Q: What does rev-vdW-DF2 give for the band of the symmetric W-F stretch of F bonded to W (one mode per cell) at the reacting site after the step WF6 → WF5* + F* on Ru(0001) with a (2×2) O adlayer at quarter-monolayer coverage in hcp hollows (1.0 nm² cell) (remark: not checked against measurements; the product may have lower forms)?
A: The integrated IR absorption intensity per cell, polarised along the surface normal is 130 km/mol.

Q: What does rev-vdW-DF2 give for the band of the N-H stretch of weakly hydrogen-bonded NH bonded to two Si (one mode per cell) at the reacting site before the step N-H* + Ru(EtCp)(dmpd) → N-Ru(EtCp)* + Hdmpd (dmpd = 2,4-dimethylpentadienyl) on β-Si3N4(0001) surface terminated with 6.0 NH2 and 6.0 NH per nm² (1.5 nm² cell) (remark: not checked against measurements)?
A: The integrated IR absorption intensity per cell, polarised along the surface normal is 12 km/mol.